DFT results

Compound  Symmetry  Case  Method  Remark  Result
rhombohedral PbSb2Te4  R-3m  -  r²SCAN + spin-orbit coupling  The undoped crystal's own electrons and holes change the coefficient by 10 μV/K or more up to 10¹⁸ per cm³ at 300 K, up to 10¹⁹ at 600 K and up to 10²⁰ at 900 K, and the second set's often at heavier doping and lower temperature too. Those values hang on the gap, and on giving electrons and holes the same relaxation time. r2SCAN usually makes a gap too narrow. HSE06 gives these bands a gap of 0.12 eV  intrinsic conductivity per unit relaxation time (σ/τ) at T = 300 K 0.25 ×10¹⁸ per Ω m s; intrinsic conductivity per unit relaxation time (σ/τ) at T = 600 K 1.2 ×10¹⁸ per Ω m s; intrinsic conductivity per unit relaxation time (σ/τ) at T = 900 K 3.1 ×10¹⁸ per Ω m s
monoclinic ordered Sn0.5Si0.5F3  C2/c  -  r2SCAN  -  lattice vibrational free energy at 50 K 62 meV atom⁻¹; lattice vibrational free energy at 100 K 59 meV atom⁻¹; lattice vibrational free energy at 200 K 47 meV atom⁻¹; lattice vibrational free energy at 298 K 26 meV atom⁻¹; lattice vibrational free energy at 600 K -73 meV atom⁻¹; lattice vibrational free energy at 1000 K -260 meV atom⁻¹
Y2Ti2O7  C2/m  holes  HSE06 + spin-orbit coupling  -  thermoelectric power at 900 K and a carrier density of 1e+18 cm⁻³ 825 μV/K; thermoelectric power at 900 K and a carrier density of 1e+19 cm⁻³ 626 μV/K; thermoelectric power at 900 K and a carrier density of 1e+20 cm⁻³ 429 μV/K; thermoelectric power at 900 K and a carrier density of 1e+21 cm⁻³ 238 μV/K
rhombohedral TlBS2  R-3m  n-type carriers  HSE06 + spin-orbit coupling  -  thermoelectric power at 900 K and a carrier density of 1e+18 cm⁻³ -669 μV/K; thermoelectric power at 900 K and a carrier density of 1e+19 cm⁻³ -471 μV/K; thermoelectric power at 900 K and a carrier density of 1e+20 cm⁻³ -272 μV/K; thermoelectric power at 900 K and a carrier density of 1e+21 cm⁻³ -69 μV/K
monoclinic SrTeSe2  Pm  -  HSE06  -  high-frequency relative permittivity 10.3; n 3.22; birefringence δ 1.315; reflectance R (hν < Eg) 0.276; electronic polarizability 21.9 Å³ per formula unit
monoclinic Ag2SiS3  Cc  -  r2SCAN  signs depend on the cell's orientation  d11 -10.1 pC/N; d12 5.3 pC/N; d13 3.5 pC/N; d15 -2.3 pC/N; d24 -11.2 pC/N; d26 29.8 pC/N
triclinic ordered In0.25Ga1.75O3  P-1  -  r2SCAN  -  lattice vibrational free energy at 50 K 71 meV atom⁻¹; lattice vibrational free energy at 100 K 70 meV atom⁻¹; lattice vibrational free energy at 200 K 63 meV atom⁻¹; lattice vibrational free energy at 298 K 48 meV atom⁻¹; lattice vibrational free energy at 600 K -32 meV atom⁻¹; lattice vibrational free energy at 1000 K -193 meV atom⁻¹
orthorhombic TaCsB2O6  Pmn21  hole carriers  r²SCAN + spin-orbit coupling  -  thermoelectric power at 600 K and a carrier density of 1e+18 cm⁻³ 796 μV/K; thermoelectric power at 600 K and a carrier density of 1e+19 cm⁻³ 598 μV/K; thermoelectric power at 600 K and a carrier density of 1e+20 cm⁻³ 399 μV/K; thermoelectric power at 600 K and a carrier density of 1e+21 cm⁻³ 200 μV/K